DFT results

Crystal, System, Method, Remark, Result
adsorbate-free Ir(111), "surface Ir atom (bonded to H and 9 Ir; 0.1 Å above the adsorbate-free surface's top heavy atom) beside intact adsorbed AlHMe2, areal coverage of 0.98 per square nanometer", RPBE ΔSCF on r2SCAN+rVV10 geometries, "its lab check passed, but had no case like this; at best metastable, as a reacted form is lower", "core-level Ir 4f7/2 binding energy (from the Fermi level, calibrated to one measured line) 60.50 eV; core-level Ir 4f7/2 binding-energy shift (relative to the substrate's own line) -0.30 eV"
surface-hydroxylated (0001) α-Al2O3 (areal density of bridging OH = 15.3 nm⁻²), "Ir atom (in a molecule with no bond to the surface; bonded to 6 O) of intact adsorbed Ir(acac)3, areal coverage of 0.73 per square nanometer", HSE06 ΔSCF on r2SCAN+rVV10 geometries, "its lab check passed, but had no case like this; its calibration, in a metal, may not carry over; less sure for a transition metal in a compound", "core-level Ir 4f7/2 binding energy (from the vacuum level of the adsorbate-free surface, calibrated to one measured line) 66.83 eV"